TiS2 (titanium disulfide), two-dimensional (2D) nanosheet, both in-plane lattice constants changed by +3%
functional: PBEsol
theoretical band gap: 0.20 eV

InBi (indium bismuthide) (space group P4/nmm), +2.4% biaxial (110) strain at constant perpendicular cell length
functional: LDA
theoretical band gap: 0.00 eV

Pb2S3TeZn2 (space group Amm2), pressure: 3 GPa
functional: HSE06
theoretical band gap: 0.71 eV

Cl (chlorine) (space group Cmce)
functional: DD-PBE0
theoretical band gap: 6.17 eV

PtGe2 (space group Pnnm)
functional: PBEsol
theoretical band gap: 0.00 eV
expt.: band gap 0 eV (metallic, no gap)

Co2Cu2MoTa3 (space group P4mm)
functional: LDA
theoretical band gap: 0.00 eV

Ag12CuNb8Ni3 (space group R-3m)
functional: BEEF-vdW
theoretical band gap: 0.00 eV

Pd11Zr9 (space group I4/m), pressure: 16 GPa
functional: rSCAN
theoretical band gap: 0.00 eV

PdNi2InSb (space group P3m1)
functional: WC
theoretical band gap: 0.00 eV

C40 chromium disilicide (space group P6_222)
functional: LC-ωPBE
theoretical band gap: 5.90 eV
expt.: band gap 0.3 eV (approximate value)

CuSb2U (space group P4/nmm)
functional: HSE06
theoretical band gap: 0.00 eV

Hg4MgSeTe4 (space group Imm2), constrained to the CdHg4SeTe4 lattice
functional: r²SCAN
theoretical band gap: 0.00 eV